{"formula": "BaPdZn2", "sg": "R3m", "xc": "HISS", "V/N [Å³ per atom]": 24.9}
{"formula": "CdHg2Te4Zn", "sg": "Amm2", "xc": "PBEsol", "V/N [Å³ per atom]": 32.7}